DFT results

CsNa8Br (space group P4mm, #99) | optB86b-vdW | E_f: -0.31 eV per atom
CaZrTa2O2N4 (space group P1) | r2SCAN meta-GGA | bulk modulus: 196 GPa
Ba3Se4 (space group C2/m, #12) | r2SCAN+rVV10 | computed smallest direct band-gap energy E_g,dir: 1.47 eV
Y2O2Te (space group I4/mmm), temperature: 300, grain: 50 | Boltzmann equation in PET-MAD, on a structure that the potential relaxed and DFT didn't | average κ_L at 300 K (MLIP, BTE): 11.03 W/(m K) | phonon thermal conductivity in the direction of highest conductivity at 300 K from Boltzmann transport calculations with an ML potential: 13.96 W/(m K) | lattice thermal conductivity along the least conductive direction at 300 K (BTE, machine-learned potential): 5.17 W/(m K) | κ_L anisotropy (max/min) at 300 K from the phonon BTE with an ML potential: 2.70 | isotropic average of κ_l at 300 K in the absence of isotopic disorder (MLFF-based Boltzmann transport calculation): 11.23 W/(m K) | average phonon broadening relative to mode frequency at 300 K from the BTE with a machine-learning force field: 1.32 %
NaPbAt3 (space group Imm2, #44) | HSE06 with spin-orbit coupling | E_g (HSE06+SOC): 1.41 eV | VBM spin splitting (HSE06): 91 meV | HSE06 spin splitting at the conduction band minimum: 8 meV | CBM k-linear spin-splitting strength (HSE06+SOC): 0.70 eV Å | HSE06 Rashba fraction of the CBM spin texture: 52 % | proportion of conduction band edge spin polarization along one axis, HSE06 hybrid functional: 98 %
ordered Mg0.5Zn0.5O (space group Pmc2_1, #26) | HSE06 hybrid DFT | average volume per atom: 11.9 Å3/atom
CsSn2I5 (space group C2/m, #12) | r2SCAN meta-GGA | high-frequency relative permittivity: 7.36
ScGa2O4 (space group C2/m, #12) | HSE06 hybrid DFT | average volume per atom: 14.2 Å3/atom
Ca4Ta2O9 (space group P-3c1, #165) | r2SCAN, quasi-harmonic to first order | r²SCAN orientation-averaged coefficient of linear thermal expansion at 300 K: 8.0 ppm/K | r2SCAN average linear TEC in the range 300–1000 K: 9.4 ppm/K | thermodynamic Gruneisen parameter γ_th at T = 300 K from the r2SCAN meta-GGA: 1.24 | thermal pressure coefficient αK_T at 300 K calculated with r²SCAN: 2.97 MPa/K
In2Sn2Te3 (space group R-3m, #166) | vdW-DF-cx | net magnetization: 0.00 μB/atom
La3GaO6 (space group Cmc2_1, #36) | DD-r2SCANH with spin-orbit coupling | difference between the lowest direct and fundamental band gaps (E_dir − E_g) in DD-r2SCANH: 0.13 eV
carbon diselenide (space group Cmce, #64) | rev-vdW-DF2 | net magnetization: 0.00 μB/atom
Zr2Ga (space group I4/mcm, #140) | r2SCAN meta-GGA | net magnetization: 0.00 μB/atom
lutetium tantalate (space group P2/c, #13) | HSE06 hybrid DFT (remark: without LO-TO splitting) | highest phonon wavenumber at q = 0 (without LO–TO splitting): 832 cm-1
ScTi3Mo2C6 (space group R-3m) | isotropic Eliashberg theory in r2SCAN | superconducting critical temperature T_c from the isotropic Eliashberg equations: 29.8 K
MoIr3BeSi2 (space group Pnma, #62) | DFT (PBEsol) | bulk modulus: 276 GPa
La2PdPtO5 (space group P2/m) | r2SCAN meta-GGA | average volume per atom: 14.1 Å3/atom
orthorhombic nickel germanide | r2SCAN meta-GGA | net magnetization: 0.00 μB/atom
K2CdZnP2 (space group Pmma) | r2SCAN+rVV10 | net magnetization: 0.00 μB/atom
3C-barium ruthenate | r2SCAN meta-GGA | bulk modulus: 176 GPa
AgIn (space group Cmcm, #63) | r2SCAN+rVV10 | net magnetization: 0.00 μB/atom
(111) PdAgAu surface (space group Cmmm, #65) | r2SCAN meta-GGA | work function Φ: 4.78 eV
TiNF (space group Pmmn) | HSE06 hybrid DFT | computed band gap: 1.73 eV
Cu2Be9SnTe12 (space group P-42m, #111), temperature: 300 | r2SCAN meta-GGA | Γ_4ph/Γ_total of heat-carrying phonons at 300 K (r2SCAN, BTE): 13.0 % | r2SCAN BTE mean free path Λ_50 at 50% thermal conductivity accumulation at 300 K: 67.4 nm